- rhombohedral B$_4$C: r2SCAN + spin-orbit coupling magnitude of the valence-band spin splitting 0.00 meV, k-linear spin-splitting coefficient of the valence band 0.00 eV Å, SOC-induced conduction-band spin splitting 0.00 meV, CB spin-splitting coefficient α 0.00 eV Å
- C5H8F4N2O (space group C2/c): r2SCAN + spin-orbit coupling magnitude of the valence-band spin splitting 0.00 meV, k-linear spin-splitting coefficient of the valence band 0.00 eV Å, SOC-induced conduction-band spin splitting 0.00 meV, CB spin-splitting coefficient α 0.00 eV Å
- SrGeSe$_2$ (space group Pmn2$_1$, No. 31): r2SCAN + spin-orbit coupling magnitude of the valence-band spin splitting 83 meV, SOC-induced conduction-band spin splitting 49 meV
- Na$_3$Th(PO$_4$)(P$_2$O$_7$) (space group P-1, No. 2): r2SCAN + spin-orbit coupling magnitude of the valence-band spin splitting 0.00 meV, k-linear spin-splitting coefficient of the valence band 0.00 eV Å, SOC-induced conduction-band spin splitting 0.00 meV, CB spin-splitting coefficient α 0.00 eV Å
- strontium feldspar (SrAl$_2$Si$_2$O$_8$): r2SCAN + spin-orbit coupling magnitude of the valence-band spin splitting 0.00 meV, k-linear spin-splitting coefficient of the valence band 0.00 eV Å, SOC-induced conduction-band spin splitting 0.00 meV, CB spin-splitting coefficient α 0.00 eV Å
- Rb$_3$Ta(O$_2$)$_4$ (space group I-42m, No. 121): r2SCAN + spin-orbit coupling magnitude of the valence-band spin splitting 0.00 meV, SOC-induced conduction-band spin splitting 0.00 meV
- Cs$_2$K$_2$B$_{10}$O$_{17}$ (space group C2/c, No. 15): r2SCAN + spin-orbit coupling magnitude of the valence-band spin splitting 0.00 meV, k-linear spin-splitting coefficient of the valence band 0.00 eV Å, SOC-induced conduction-band spin splitting 0.00 meV, CB spin-splitting coefficient α 0.00 eV Å
- BiCd2InO6 (space group R3): r2SCAN + spin-orbit coupling magnitude of the valence-band spin splitting 6 meV, SOC-induced conduction-band spin splitting 0.00 meV